1. a-In–Ga–Zn–O with cation ratio In:Ga:Zn = 1:3:6, Ga atom (bonded to 4 O; 3.93 Å from the defect) at an O vacancy holding one H (charge +1; as H on metal; the missing O was bonded to 1 Ga and 3 Zn; nearest metals Zn at 1.6 Å, Ga at 2.3 Å, Zn at 2.5 Å, Ga at 3.0 Å and Zn at 3.2 Å): DFT-r2SCAN (remark: not checked against measurements; a learned potential made the glass; without the cell's charged background, about 0.2 eV higher per unit of positive charge; with the core hole its sign may differ) initial-state ΔBE(Ga 1s) vs. the Ga mean in the defect-free film -0.25 eV, change in the atom's initial-state Ga 1s binding energy on introducing the defect -0.16 eV
2. a-In–Ga–Zn–O with cation ratio In:Ga:Zn = 2:1:1, Ga atom (bonded to 5 O; 2.83 Å from the defect) at an O vacancy holding one H (charge -1; as H on metal; the missing O was bonded to 3 In and 1 Zn; nearest metals Zn at 1.7 Å, In at 1.9 Å, In at 2.0 Å, In at 2.4 Å and Ga at 3.7 Å): DFT-r2SCAN (remark: not checked against measurements; a learned potential made the glass; it may ionize in a larger cell; metals trap two of the electrons, and in HSE06 such forms are almost never as stable as charge +1; without the cell's charged background, about 0.2 eV higher per unit of positive charge; with the core hole its sign may differ) initial-state ΔBE(Ga 1s) vs. the Ga mean in the defect-free film 0.17 eV, change in the atom's initial-state Ga 1s binding energy on introducing the defect -0.05 eV
3. amorphous In-Ga-Zn oxide (In:Ga:Zn = 2:1:3), Ga atom (bonded to 4 O; 3.83 Å from the defect) at interstitial H (charge +1; as a hydroxyl; nearest metals Zn at 2.3 Å, Ga at 2.5 Å, Ga at 2.6 Å, In at 2.6 Å and In at 2.9 Å): DFT-r2SCAN (remark: not checked against measurements; a learned potential made the glass; without the cell's charged background, about 0.2 eV higher per unit of positive charge; with the core hole its sign may differ) initial-state ΔBE(Ga 1s) vs. the Ga mean in the defect-free film 0.22 eV, change in the atom's initial-state Ga 1s binding energy on introducing the defect 0.06 eV
4. amorphous In-Ga-Zn oxide (In:Ga:Zn = 3:2:1), Ga atom (bonded to 4 O; 2.95 Å from the defect) at an O vacancy (charge +2; the missing O was bonded to 1 In and 2 Ga; nearest metals Ga at 1.7 Å, In at 2.4 Å, Ga at 2.9 Å, Ga at 3.0 Å and In at 3.4 Å): DFT-r2SCAN (remark: not checked against measurements; a learned potential made the glass; includes a lasting rearrangement of the glass; without the cell's charged background, about 0.2 eV higher per unit of positive charge; with the core hole its sign may differ) initial-state ΔBE(Ga 1s) vs. the Ga mean in the defect-free film 0.03 eV, change in the atom's initial-state Ga 1s binding energy on introducing the defect 0.27 eV
5. a-InGaZnO$_{4}$ (low density, 4.75 g/cc), Ga atom (bonded to 4 O; 3.68 Å from the defect) at an O vacancy holding one H (charge -1; as H on metal; the missing O was bonded to 2 In, 1 Ga and 1 Zn; nearest metals In at 1.7 Å, Ga at 2.0 Å, In at 2.4 Å, Zn at 2.7 Å and Zn at 3.4 Å): DFT-r2SCAN (remark: not checked against measurements; a learned potential made the glass; it may ionize in a larger cell; metals trap two of the electrons, and in HSE06 such forms are almost never as stable as charge +1; without the cell's charged background, about 0.2 eV higher per unit of positive charge; with the core hole its sign may differ) initial-state ΔBE(Ga 1s) vs. the Ga mean in the defect-free film 0.14 eV, change in the atom's initial-state Ga 1s binding energy on introducing the defect 0.04 eV
6. amorphous In-Ga-O with In:Ga = 1:5, Ga atom (bonded to 5 O; 3.80 Å from the defect) at an O vacancy holding one H (charge +1; as H on metal; the missing O was bonded to 3 Ga; nearest metals Ga at 1.8 Å, Ga at 1.9 Å, Ga at 2.2 Å, Ga at 3.6 Å and Ga at 3.8 Å): DFT-r2SCAN (remark: not checked against measurements; a learned potential made the glass; without the cell's charged background, about 0.2 eV higher per unit of positive charge; with the core hole its sign may differ) initial-state ΔBE(Ga 1s) vs. the Ga mean in the defect-free film -0.49 eV, change in the atom's initial-state Ga 1s binding energy on introducing the defect -0.07 eV
7. a-In–Ga–Zn–O with cation ratio In:Ga:Zn = 4:1:1, Ga atom (bonded to 4 O; to 5 O without the defect; 3.76 Å from the defect) at an O vacancy (charge +2; the missing O was bonded to 3 In; nearest metals In at 2.3 Å, In at 2.5 Å, In at 2.8 Å, In at 3.0 Å and In at 3.1 Å): DFT-r2SCAN (remark: not checked against measurements; a learned potential made the glass; without the cell's charged background, about 0.2 eV higher per unit of positive charge; with the core hole its sign may differ) initial-state ΔBE(Ga 1s) vs. the Ga mean in the defect-free film -0.16 eV, change in the atom's initial-state Ga 1s binding energy on introducing the defect 0.12 eV
8. amorphous Ga-Zn-O with Ga:Zn = 5:1, Ga atom (bonded to 4 O; 3.95 Å from the defect) at an O vacancy holding one H (charge +1; as H on metal; the missing O was bonded to 3 Ga; nearest metals Ga at 1.6 Å, Ga at 1.9 Å, Ga at 2.3 Å, Ga at 3.2 Å and Ga at 3.6 Å): DFT-r2SCAN (remark: not checked against measurements; a learned potential made the glass; includes a lasting rearrangement of the glass; without the cell's charged background, about 0.2 eV higher per unit of positive charge; with the core hole its sign may differ) initial-state ΔBE(Ga 1s) vs. the Ga mean in the defect-free film -0.18 eV, change in the atom's initial-state Ga 1s binding energy on introducing the defect -0.27 eV
9. amorphous Ga-Zn-O with Ga:Zn = 2:1, Ga atom (bonded to 4 O; 3.23 Å from the defect) at an O vacancy (charge 0; the missing O was bonded to 2 Ga and 1 Zn; nearest metals Zn at 1.6 Å, Ga at 1.7 Å, Ga at 2.4 Å, Ga at 3.1 Å and Ga at 3.2 Å): DFT-r2SCAN (remark: not checked against measurements; a learned potential made the glass; with the core hole its sign may differ) initial-state ΔBE(Ga 1s) vs. the Ga mean in the defect-free film 0.06 eV, change in the atom's initial-state Ga 1s binding energy on introducing the defect 0.15 eV
10. amorphous In-Ga-Zn oxide (In:Ga:Zn = 1:2:1), Ga atom (neighbours O at 1.80, 1.88, 1.89 and 1.92 Å; nearest metal Ga at 3.04 Å), defect-free, quenched sample 5: DFT-r2SCAN (remark: not checked against measurements; a learned potential made the glass) initial-state ΔBE(Ga 1s) vs. the Ga mean in the defect-free film 0.54 eV
11. amorphous Ga-Zn-O with Ga:Zn = 1:5, Ga atom (bonded to 4 O; 2.70 Å from the defect) at an O vacancy (charge +2; the missing O was bonded to 1 Ga and 2 Zn; nearest metals Zn at 2.0 Å, Zn at 2.7 Å, Ga at 2.7 Å, Zn at 2.8 Å and Zn at 3.0 Å): DFT-r2SCAN (remark: not checked against measurements; a learned potential made the glass; includes a lasting rearrangement of the glass; without the cell's charged background, about 0.2 eV higher per unit of positive charge; with the core hole its sign may differ) initial-state ΔBE(Ga 1s) vs. the Ga mean in the defect-free film 0.35 eV, change in the atom's initial-state Ga 1s binding energy on introducing the defect 0.31 eV
12. amorphous In-Ga-O with In:Ga = 1:2, Ga atom (bonded to 4 O; 2.70 Å from the defect) at interstitial H (charge +1; as a hydroxyl; nearest metals Ga at 2.3 Å, In at 2.6 Å, In at 2.6 Å, Ga at 2.7 Å and Ga at 2.7 Å): DFT-r2SCAN (remark: not checked against measurements; a learned potential made the glass; without the cell's charged background, about 0.2 eV higher per unit of positive charge; with the core hole its sign may differ) initial-state ΔBE(Ga 1s) vs. the Ga mean in the defect-free film 0.04 eV, change in the atom's initial-state Ga 1s binding energy on introducing the defect 0.16 eV
13. amorphous Ga-Zn-O with Ga:Zn = 1:2, Ga atom (bonded to 4 O; 3.81 Å from the defect) at an O vacancy holding one H (charge -1; as H on metal; the missing O was bonded to 1 Ga and 3 Zn; nearest metals Zn at 1.8 Å, Zn at 1.9 Å, Ga at 2.3 Å, Zn at 2.4 Å and Zn at 3.3 Å): DFT-r2SCAN (remark: not checked against measurements; a learned potential made the glass; metals trap two of the electrons, and in HSE06 such forms are almost never as stable as charge +1; includes a lasting rearrangement of the glass; without the cell's charged background, about 0.2 eV higher per unit of positive charge; with the core hole its sign may differ) initial-state ΔBE(Ga 1s) vs. the Ga mean in the defect-free film -0.63 eV, change in the atom's initial-state Ga 1s binding energy on introducing the defect -0.08 eV
14. a-In–Ga–Zn–O with cation ratio In:Ga:Zn = 1:4:1, Ga atom (bonded to 4 O; 3.98 Å from the defect) at an O vacancy (charge +2; the missing O was bonded to 2 Ga and 1 Zn; nearest metals Ga at 1.6 Å, Ga at 2.4 Å, Zn at 2.7 Å, Ga at 3.0 Å and Ga at 3.5 Å): DFT-r2SCAN (remark: not checked against measurements; a learned potential made the glass; includes a lasting rearrangement of the glass; without the cell's charged background, about 0.2 eV higher per unit of positive charge; with the core hole its sign may differ) initial-state ΔBE(Ga 1s) vs. the Ga mean in the defect-free film 0.17 eV, change in the atom's initial-state Ga 1s binding energy on introducing the defect -0.02 eV
15. a-In–Ga–Zn–O with cation ratio In:Ga:Zn = 5:1:3, Ga atom (bonded to 5 O; 3.05 Å from the defect) at interstitial H (charge -1; as a hydroxyl; nearest metals Zn at 2.5 Å, Zn at 2.8 Å, In at 2.8 Å, In at 2.8 Å and Zn at 2.8 Å): DFT-r2SCAN (remark: not checked against measurements; a learned potential made the glass; it may ionize in a larger cell; metals trap two of the electrons, and in HSE06 such forms are almost never as stable as charge +1; includes a lasting rearrangement of the glass; without the cell's charged background, about 0.2 eV higher per unit of positive charge; with the core hole its sign may differ) initial-state ΔBE(Ga 1s) vs. the Ga mean in the defect-free film 0.14 eV, change in the atom's initial-state Ga 1s binding energy on introducing the defect -0.09 eV
16. amorphous Ga-Zn-O with Ga:Zn = 1:1, Ga atom (neighbours O at 1.85, 1.87 and 1.91 Å; H at 1.55 Å; nearest metal Ga at 3.09 Å; 1.55 Å from the defect) at interstitial H (charge -1; as H on metal; nearest metals Ga at 1.6 Å, Ga at 2.5 Å, Zn at 2.7 Å, Ga at 2.8 Å and Zn at 3.0 Å): DFT-r2SCAN (remark: not checked against measurements; a learned potential made the glass; usually not the lowest form at this charge; includes a lasting rearrangement of the glass; without the cell's charged background, about 0.2 eV higher per unit of positive charge; with the core hole its sign may differ) initial-state ΔBE(Ga 1s) vs. the Ga mean in the defect-free film -0.09 eV, change in the atom's initial-state Ga 1s binding energy on introducing the defect -0.17 eV
17. a-In–Ga–Zn–O with cation ratio In:Ga:Zn = 2:3:1, Ga atom (bonded to 4 O; to 5 O without the defect; 3.54 Å from the defect) at interstitial H (charge -1; as a hydroxyl; nearest metals Ga at 2.4 Å, Ga at 2.5 Å, In at 2.6 Å, Ga at 2.7 Å and In at 2.9 Å): DFT-r2SCAN (remark: not checked against measurements; a learned potential made the glass; it may ionize in a larger cell; metals trap two of the electrons, and in HSE06 such forms are almost never as stable as charge +1; without the cell's charged background, about 0.2 eV higher per unit of positive charge; with the core hole its sign may differ) initial-state ΔBE(Ga 1s) vs. the Ga mean in the defect-free film 0.21 eV, change in the atom's initial-state Ga 1s binding energy on introducing the defect 0.11 eV
18. amorphous In-Ga-Zn oxide (In:Ga:Zn = 3:1:2), Ga atom (bonded to 4 O; 2.53 Å from the defect) at an O vacancy with one H 4.4 Å away (charge -1; as H on metal; the missing O was bonded to 3 In; the metals nearest to the vacant site are In at 1.5 Å, In at 2.2 Å, Ga at 2.5 Å, In at 2.7 Å and In at 3.5 Å): DFT-r2SCAN (remark: not checked against measurements; a learned potential made the glass; it may ionize in a larger cell; metals trap two of the electrons, and in HSE06 such forms are almost never as stable as charge +1; includes a lasting rearrangement of the glass; without the cell's charged background, about 0.2 eV higher per unit of positive charge; with the core hole its sign may differ) initial-state ΔBE(Ga 1s) vs. the Ga mean in the defect-free film 0.44 eV, change in the atom's initial-state Ga 1s binding energy on introducing the defect 0.49 eV
19. amorphous Ga2O3, Ga atom (bonded to 4 O; 2.81 Å from the defect) at an O vacancy holding one H (charge +1; as H on metal; the missing O was bonded to 3 Ga; nearest metals Ga at 1.9 Å, Ga at 2.0 Å, Ga at 2.4 Å, Ga at 2.8 Å and Ga at 3.6 Å): DFT-r2SCAN (remark: not checked against measurements; a learned potential made the glass; without the cell's charged background, about 0.2 eV higher per unit of positive charge; with the core hole its sign may differ) initial-state ΔBE(Ga 1s) vs. the Ga mean in the defect-free film 0.62 eV, change in the atom's initial-state Ga 1s binding energy on introducing the defect 0.17 eV
20. amorphous In-Ga oxide (In:Ga = 2:1), Ga atom (neighbours O at 1.85, 1.87 and 1.87 Å; H at 1.58 Å; nearest metal Ga at 2.88 Å; 1.58 Å from the defect) at interstitial H (charge -1; as H on metal; nearest metals Ga at 1.6 Å, In at 2.3 Å, In at 2.9 Å, In at 3.5 Å and In at 3.6 Å): DFT-r2SCAN (remark: not checked against measurements; a learned potential made the glass; usually not the lowest form at this charge; includes a lasting rearrangement of the glass; without the cell's charged background, about 0.2 eV higher per unit of positive charge; with the core hole its sign may differ) initial-state ΔBE(Ga 1s) vs. the Ga mean in the defect-free film -0.07 eV, change in the atom's initial-state Ga 1s binding energy on introducing the defect -0.10 eV
21. amorphous In-Ga oxide (In:Ga = 1:1), Ga atom (with a share of the trapped electrons; neighbours O at 1.89, 1.91, 2.06 and 2.08 Å; nearest metal In at 2.75 Å; 1.75 Å from the defect) at an O vacancy (charge 0; the missing O was bonded to 1 In and 2 Ga; nearest metals In at 1.5 Å, Ga at 1.8 Å, Ga at 2.5 Å, Ga at 3.0 Å and Ga at 3.6 Å): DFT-r2SCAN (remark: not checked against measurements; a learned potential made the glass; with the core hole its sign may differ) initial-state ΔBE(Ga 1s) vs. the Ga mean in the defect-free film 0.27 eV, change in the atom's initial-state Ga 1s binding energy on introducing the defect 0.34 eV